| formula | space group | method | D(EF) [per eV per atom] |
|---|---|---|---|
| YAsS | Pnma, orthorhombic | DFT (r2SCAN) | 0.005 |
| Sc2Mn3Si5 | Ibam | DFT (r2SCAN) | 0.23 |